{"compound": "ScVO3", "space_group": "Pnma", "method": "MACE-MPA-0 (machine-learned potential)", "average volume per atom [Å^3/atom]": 10.8}
{"compound": "Ti3Nb2C4", "space_group": "C2/m", "system": "Si substituting for C (next to 1 Nb and 5 Ti), 1 in 12", "method": "DFT-PBEsol", "D(E) averaged from about 0.4 eV below to about 0.4 eV above E_F [states/eV per atom]": 0.372}
{"compound": "LiTl2TiCl6", "system": "(10-10) film, about 12 Å thick (on the ordered crystal's own axes), with I for the outermost Cl", "method": "DFT (r2SCAN)", "maximum local spin moment [μ_B]": 0.848}
{"compound": "monoclinic K2CaSnO4", "space_group": "P2/m, no. 10", "system": "fluorine-for-oxygen substitution (F_O) (next to 1 Ca and 2 Sn), 1 in 16", "method": "DFT-PBEsol", "substitution energy E_sub [eV]": -0.23}
{"compound": "orthorhombic Zr2TiPt2NiGe3", "space_group": "Imm2, no. 44", "method": "r2SCAN+rVV10", "average volume per atom [Å^3/atom]": 17.9}
{"compound": "orthorhombic MoPt6Ni5", "space_group": "Immm, no. 71", "system": "(001)-oriented surface, 11.4 Å film", "method": "DFT-PBEsol", "surface energy σ [J/m²]": 2.35}
{"compound": "monoclinic LaTl2P2S7", "space_group": "C2/m, no. 12", "system": "neutral interstitial copper atom (Cu_i), 24-atom cell, from the pure elements", "method": "PET-OMat-S (machine-learned potential)", "formation energy [eV]": 0.48}
{"compound": "trigonal In5AlN2As4", "space_group": "P3m1, no. 156", "system": "neutral interstitial hydrogen atom (H_i), 36-atom cell, from the pure elements", "method": "hybrid DFT (HSE06)", "remark": "doubtful: it includes the strain energy of another functional's geometry", "formation energy [eV]": -0.72}
{"compound": "tetragonal Ru2CoNi2Al5", "space_group": "P4mm, no. 99", "system": "(110)-oriented surface, 8.3 Å film", "method": "DFT (r2SCAN)", "D(E) averaged from about 0.2 eV below to about 0.2 eV above E_F [states/eV per atom]": 0.490}
{"compound": "hexagonal Ca2Pb3As3O12Cl", "space_group": "P6_3/m, no. 176", "method": "hybrid DFT (HSE06)", "calculated VBM–CBM gap [eV]": 4.79}
{"compound": "orthorhombic Pd3InSn2", "space_group": "Cmcm, no. 63", "method": "HISS", "D(E) averaged from about 0.4 eV below to about 0.4 eV above E_F [states/eV per atom]": 0.375}
{"compound": "tetragonal ZrTiSi", "space_group": "I4/mmm, no. 139", "system": "(001)-oriented surface, 22.0 Å film", "method": "hybrid DFT (HSE06)", "remark": "doubtful: it includes the strain energy of another functional's geometry", "surface energy σ [J/m²]": 1.86}
{"compound": "orthorhombic LaInPo2", "space_group": "Amm2, no. 38", "method": "PET-MAD-S 1.6 (machine-learned potential)", "remark": "without LO-TO splitting", "maximum zone-center phonon frequency (no LO-TO splitting) [cm⁻¹]": 142}
{"compound": "chalcopyrite CdSiAs2", "space_group": "I-42d", "system": "W substituting for Cd, 1 in 8", "method": "DFT (r2SCAN)", "length of lattice vector a [Å]": 5.856, "c [Å]": 11.09, "average bond length at the dopant site (4 nearest neighbors) [Å]": 2.455, "volumetric strain based on volume per atom [%]": -0.852}
{"compound": "trigonal Ge2As2Te5", "space_group": "P-3m1, no. 164", "system": "platinum-for-tellurium substitution (Pt_Te) (next to 3 As), 5% Pt", "method": "hybrid DFT (HSE06)", "calculated maximum gap around the Fermi energy [eV]": 0.401, "calculated highest occupied to lowest unoccupied eigenvalue gap [eV]": 0.401}
{"compound": "NaLi2Sc6Nb3N12", "space_group": "Fmm2", "method": "hybrid DFT (HSE06)", "calculated VBM–CBM gap [eV]": 1.77}
{"compound": "TaSn3S6Se2", "system": "free-standing 2D crystal", "method": "EV93", "remark": "doubtful", "vacuum work function [eV]": 4.93}
{"compound": "Ta2Pt4Ni3", "system": "(001)-cut slab, about 8 Å thick (on the ordered crystal's own axes), with Ru for the outermost Ni", "method": "DFT (r2SCAN)", "D(E) averaged from about 0.2 eV below to about 0.2 eV above E_F [states/eV per atom]": 1.108}
{"compound": "monoclinic Li2Cu2TeO6", "space_group": "C2/m, no. 12", "system": "neutral copper antisite on the lithium site (Cu_Li), 33-atom cell", "method": "DFT (r2SCAN)", "calculated maximum gap around the Fermi energy [eV]": 0.528, "calculated highest occupied to lowest unoccupied eigenvalue gap [eV]": 0.098}
{"compound": "MgCdCoAs2O8", "space_group": "P1", "method": "DFT (r2SCAN)", "remark": "doubtful: it includes the strain energy of another functional's geometry", "formation energy [eV/atom]": -1.66}
{"compound": "tetragonal MnCoPt6", "space_group": "P4/mmm, no. 123", "system": "copper-for-cobalt substitution (Cu_Co), 1 in 4", "method": "r2SCAN+rVV10", "remark": "not the ground state", "D(E) averaged from about 0.4 eV below to about 0.4 eV above E_F [states/eV per atom]": 0.764, "spin polarization P close to the Fermi level [%]": -3.15, "net spin magnetisation per cell [μ_B]": 29.03, "maximum local spin moment [μ_B]": 4.166}
{"compound": "SrInB2O6", "space_group": "R-3", "system": "neutral O interstitial, 40-atom cell, from the pure elements", "method": "MACE-MPA-0 (machine-learned potential)", "formation energy [eV]": 0.75}
{"compound": "trigonal SrRhO6At", "space_group": "P312, no. 149", "method": "DFT-PBEsol", "calculated VBM–CBM gap [eV]": 0.36}
{"compound": "tetragonal MnFe4Ni5", "space_group": "P4/m, no. 83", "method": "BLYP", "D(E) averaged from about 0.2 eV below to about 0.2 eV above E_F [states/eV per atom]": 0.765, "spin polarization P close to the Fermi level [%]": -50.14, "maximum local spin moment [μ_B]": 3.232}
{"compound": "monoclinic HfMnO4", "space_group": "P2/c, no. 13", "system": "(010)-oriented surface, 10.3 Å film", "method": "HISS", "remark": "not the ground state", "maximum local spin moment [μ_B]": 2.702}
{"compound": "trigonal K2CuCoH6", "space_group": "P-3m1, no. 164", "method": "DFT (r2SCAN)", "conduction-band effective mass [mₑ]": 0.84}
{"compound": "Ni3Ti-type TiPt3", "system": "molybdenum-for-titanium substitution (Mo_Ti) (site 1 of 2), 1 in 8", "method": "DFT (r2SCAN)", "length of lattice vector a [Å]": 5.544, "c [Å]": 9.073, "average bond length at the dopant site (12 nearest neighbors) [Å]": 2.774, "volumetric strain based on volume per atom [%]": 0.154}
{"compound": "CaAuCuGe2", "space_group": "I-4m2", "method": "DFT (r2SCAN)", "calculated VBM–CBM gap [eV]": 0.00}
{"compound": "tetragonal MnRh5Se8", "space_group": "I-4m2, no. 119", "system": "neutral rhodium vacancy (V_Rh) (6-fold site), 28-atom cell", "method": "PBEsol+DMFT", "largest lasting magnetic moment of any d shell in the paramagnetic regime [μ_B]": 3.895, "largest equal-time local magnetic moment of any d shell [μ_B]": 4.023}
{"compound": "AgSnCl3", "space_group": "R-3", "system": "(10-10) surface, 4.1 Å film", "method": "HSE12", "CBM depth below vacuum [eV]": 2.50}
{"compound": "orthorhombic CuGeO3", "space_group": "Pmma, no. 51", "method": "optB86b-vdW", "remark": "not the ground state", "maximum local spin moment [μ_B]": 0.621}
{"compound": "trigonal ZrTi2Te6", "space_group": "P-31m, no. 162", "system": "free-standing 2D crystal, 1 layer", "method": "DFT (LDA)", "D(E) averaged from about 0.2 eV below to about 0.2 eV above E_F [states/eV per atom]": 0.493}